First-principles data

| Compound | Symmetry | Method | Remark | Result |
|---|---|---|---|---|
| PuHS | P-6m2, no. 187 | r2SCAN | - | Pu-projected spin moment magnitude from a calculation with spin-orbit coupling 4.02 μ_B; total spin moment M_spin with spin–orbit coupling (SOC) 4.83 μB per formula unit |
| BaCoGa4 | Pmma, no. 51 | r2SCAN | - | 5d-projected local density of states at the Fermi level per eV per barium atom 0.32; 3d-projected local density of states at the Fermi level per eV per cobalt atom 0.81; 4s-projected local density of states at the Fermi level per eV per gallium atom 0.034; 4p-projected local density of states at the Fermi level per eV per gallium atom 0.27 |
| CaNi5Sn | Pnma, no. 62 | r2SCAN | - | 3d-projected local density of states at the Fermi level per eV per calcium atom 0.19; 3d-projected local density of states at the Fermi level per eV per nickel atom 0.94; 5s-projected local density of states at the Fermi level per eV per tin atom 0.074; 5p-projected local density of states at the Fermi level per eV per tin atom 0.37 |
| HoIrF7 | P21 | HSE06 | 4f levels left out | computed lowest direct bandgap 2.19 eV |
| K2TeCl4 | I4/mmm, no. 139 | r2SCAN+rVV10 | - | splitting of the top two valence bands 1.53 eV |
| PbAc2Br8 | C2/m, no. 12 | r2SCAN+rVV10 | - | hole effective mass along the b axis 1.9 m_0; hole effective mass at 31° from the c axis 7.3 m_0; m*h (12° off [10−1]) 23 m_0 |
| TaV2Rh | Ama2, no. 40 | r2SCAN | - | mean Bader charge on tantalum atoms 0.54 e; mean Bader charge on vanadium atoms 0.71 e; mean Bader charge on rhodium atoms -1.96 e |
| TiCoGa | R3m, no. 160 | r2SCAN | - | 3d-projected local density of states at the Fermi level per eV per titanium atom 0.45; 3d-projected local density of states at the Fermi level per eV per cobalt atom 0.42; 4s-projected local density of states at the Fermi level per eV per gallium atom 0.009; 4p-projected local density of states at the Fermi level per eV per gallium atom 0.17 |
| Pd4Cu5Si | P-1 | r2SCAN | - | resistivity × MFP, worst axis 19.5 ×10⁻¹⁶ Ω m² |
| TiNbRhIr | I-4m2, no. 119 | r2SCAN | - | zz component of the Ti electric-field-gradient tensor in its principal axis system 0.43 ×10²¹ V/m²; electric field gradient asymmetry η at the titanium nucleus 0.00; abs(CQ) for Ti 2.58 MHz; highest zero-field quadrupole resonance frequency of the Ti nuclei 0.552 MHz; zz component of the Nb electric-field-gradient tensor in its principal axis system -1.03 ×10²¹ V/m²; electric field gradient asymmetry η at the niobium nucleus 0.00 |
| In7SnBi5 | Cm | r2SCAN+rVV10 | - | mean atomic volume 29.6 Å3/atom |
| Cs2AcPuO6 | Fm-3m | r2SCAN shifted to the HSE06 gap | - | E_onset (direct absorption, α = 10/μm) 3.41 eV; direct absorption coefficient at 589 nm 0.00 per μm; ideal PCE at 0.5 μm absorber thickness (direct transitions only) 2.1 % |
| NiZnAl4 | I4_1/amd, no. 141 | r2SCAN | - | optical dielectric constant (real part, 633 nm) 3.9; dielectric loss factor ε″ at 633 nm wavelength 6.6 |
| Rb2CaCrCl6 | I4/mmm, no. 139 | r2SCAN+U+rVV10 | - | density of states effective mass for electrons 4.8 m_0; NC (300 K) 2.6e+20 per cm³; energy separation to the next conduction band of the same spin 2.02 eV; mh* 2.7 m_0; density of states effective mass of holes 5.6 m_0; effective density of states at the valence band edge at 300 K 3.4e+20 per cm³ |
| Ba2Ag2In | Immm | r2SCAN | - | formation energy per atom -0.38 eV atom⁻¹ |
| IrAg2Zn8 | Immm, no. 71 | r2SCAN | - | interband ε2 at 0.5 eV 42; interband ε2 at 0.75 eV 32; interband ε2 at 1 eV 35; interband ε2 at 1.25 eV 33; interband ε2 at 1.5 eV 26; interband ε2 at 2 eV 17 |